Simulation summary

amorphous In₂O₃, O atom (bonded to 4 In; 2.02 Å from the defect) at interstitial H (charge +1; as a hydroxyl; nearest metals In at 2.4 Å, In at 2.4 Å, In at 2.5 Å, In at 2.7 Å and In at 3.5 Å) | HSE06 on r2SCAN geometries (remark: such values missed their lab check; a learned potential made the glass; the structure isn't a minimum in HSE06) | quadrupole coupling C_Q of ¹⁷O: 2.15 MHz
4H-SiC (P63mc), Cl on C's site next to Sc on Si's site, 4H polytype, charge -1, spin 1/2, on the hexagonal site of C and the quasi-cubic site of Si, about C1 symmetry, nucleus: Si with 4 C at 1.88 to 1.89 Å and 1 Si at 2.63 Å, 2.63 Å from the atom with the most spin | PBEsol on HSE06 geometries (remark: rough, as it's sensitive to the k-mesh; the isotropic part lacks core polarization) | isotropic ²⁹Si hyperfine coupling a: -47.7 MHz | axial ²⁹Si hyperfine coupling b (A∥ = a + 2b): -1.51 MHz
indium gallium oxide (amorphous, 1 In per 2 Ga), In atom (bonded to 6 O; to 5 O without the defect; 3.27 Å from the defect) at an O vacancy holding one H (charge -1; as H on metal; the missing O was bonded to 1 In and 2 Ga; nearest metals Ga at 1.5 Å, In at 1.6 Å, Ga at 2.3 Å, Ga at 3.3 Å and In at 3.4 Å) | HSE06 on r2SCAN geometries (remark: such values missed their lab check, which had only other elements; a learned potential made the glass; metals trap two of the electrons, and in HSE06 such forms are almost never as stable as charge +1) | quadrupole coupling C_Q of ¹¹⁵In: -407 MHz
gas-phase reaction of NbBr₅ with (CH₃)₃CNH₂ to form Nb((CH₃)₃CNH)Br₄ by proton transfer and HBr elimination | PBE0-D3(BJ)//ωB97X-D3(BJ) (remark: the same calculation in ωB97M-V missed its lab check on transition metals' reaction enthalpies) | reaction enthalpy at 298 K: 10.0 kJ/mol
Ti(OiPr)4 adsorbed on bare wurtzite ZnO(10-10), not dissociated, surface concentration 0.54E14 cm-2 | HSE06-D3//r2SCAN+rVV10 (remark: not checked against measurements) | adsorption energy (negative if bound): -3.71 eV
monoclinic HfO2 (P21/c), Zr on Hf's site next to a vacancy of O, charge -1, spin 1/2, on the O site with 4 Hf at a mean 2.20 Å, about C1 symmetry, nucleus: Hf with 6 O at 2.08 to 2.21 Å, 3.27 Å from the atom with the most spin | PBEsol on HSE06 geometries | net spin on the atom (in its Voronoi cell): 0.134 electrons
Si-Si bond oxidation by H₂O₂ with F⁻ ions in aqueous solution, SiH(OH)₂-SiH₃ cluster model of silicon, extra explicit H2O: 3, etchant: 1 M and preassociated, oxidation: multistep | ωB97M-V/C-PCM//B3LYP-D4 (remark: this method missed its lab check; the change with temperature is unreliable) | log10 of the Eyring rate per bond in s⁻¹ (80 °C, 1 mol/L of preassociated etchant): 2.8
a Si dangling bond (backed by three O) near the interface of SiO2 on Si(110), 4.3 Å into the amorphous SiO2 from interface 2, total charge 0, reaction: Si• + NH3 → Si-NH2 + H | HISS (remark: one path at one site in one model; the bonds that change differ from those named; an end point may not be fully relaxed; not checked against measurements) | reverse barrier: 0.53 eV
step in which adsorbed CH₂CH and adsorbed O react to give adsorbed C₂H₂ and adsorbed OH on Rh(100) | harmonic transition-state theory on optB88-vdW//rev-vdW-DF2 (remark: the same calculation in rev-vdW-DF2 missed its lab check on barriers; a lower path, on which other bonds change too, may exist) | log10 of the forward rate constant in s⁻¹ (200 °C, per site at unit coverages): 0.9 | log10 of the forward rate constant in s⁻¹ (300 °C, per site at unit coverages): 3.0 | log10 of the forward rate constant in s⁻¹ (400 °C, per site at unit coverages): 4.5 | log10 of the backward rate constant in s⁻¹ (300 °C, per site at unit coverages): -2.2
amorphous HfO2 between Pt(111) electrodes, Hf atom (bonded to 6 O at 2.04 to 2.50 Å and 1 N at 2.22 Å; bonded to the added N; 3.0 Å into the amorphous HfO2 from the electrode's outer plane) at interstitial N (0.9 Å outside the electrode's outer plane) in a stack | PBEsol ΔSCF on r2SCAN geometries (remark: atoms' shifts narrowly missed their lab check; one small model of the interface; the stack has a lower, rebuilt form; the oxide's binding energies are probably too high) | difference of the Hf 4f binding energy from that of gaseous HfF4 (the solid's counted from the Fermi level, and the gas's from the vacuum level): -9.53 eV
Ir(111)-(2×2) with 0.25 ML of O in fcc sites, Co atom (in C10H10Co2O4; bonded to 3 C and Co, and to 4 Ir of the surface) of reacted dicobalt hexacarbonyl tert-butylacetylene (split into C10H10Co2O4 (on Ir), CO (on Ir and O) and CO2 (with O from the slab, with no bond to the surface)), adsorbed at an areal density of 0.98/nm² | r2SCAN ΔSCF on r2SCAN+rVV10 geometries (remark: not checked against measurements; other products may be lower; less sure for a transition metal in a compound) | initial-state part of the Co 2p3/2 shift (relative to Co bonded to 5 C and Co in gaseous CCTBA, after adding the adsorbate-free surface's work function): 0.01 eV
GaH₂(CH₃) + H₂ → GaH₃ + CH₄ (gas-phase protonolysis) | transition-state theory with Eckart tunneling on ωB97M-V//ωB97X-D3(BJ) (remark: this method missed its lab check on rates) | log10 of the reaction probability per collision (100 °C, high-pressure limit): -21.6 | log10 of the reaction probability per collision (200 °C, high-pressure limit): -18.0 | log10 of the reaction probability per collision (300 °C, high-pressure limit): -15.5 | log10 of the reaction probability per collision (400 °C, high-pressure limit): -13.8
WOCl₄(g) + 2 H₂(g) → W(s) + 1/2 O₂(g) + 4 HCl(g) | CCSD(T) with measured sublimation enthalpies | reaction enthalpy at 298 K: 3.10 eV
reaction Hf(CH3)Cp2* → HfCp2* + CH3* on Hf/N-terminated HfN(100) | r2SCAN+rVV10//rev-vdW-DF2 (remark: the same calculation in rev-vdW-DF2 missed its lab check; the saddle has no imaginary mode on a rigid slab) | activation barrier from the adsorbed reactant: 0.42 eV
Ta(110) (clean surface), Cl atom (in BCl2; bonded to B) of the adsorbed product of the step BCl3 → BCl2* + Cl*, adsorbed at an areal density of 0.81/nm² | RPBE ΔSCF on r2SCAN+rVV10 geometries (remark: its lab check passed, but had no case like this; the product may have lower forms) | core-level Cl 2p3/2 binding energy (from the Fermi level, calibrated to one measured line): 199.11 eV
corundum (aluminum oxide), Zn–F complex (Zn_Al–F_O), charge -1, spin 1/2, about C1 symmetry, nucleus: Al with 5 O at 1.83 to 2.00 Å, 3.27 Å from the atom with the most spin | hybrid DFT (HSE06) (remark: this charge is never the stable one; the isotropic part lacks core polarization) | isotropic ²⁷Al hyperfine coupling a: 400 MHz | axial ²⁷Al hyperfine coupling b (A∥ = a + 2b): 17.1 MHz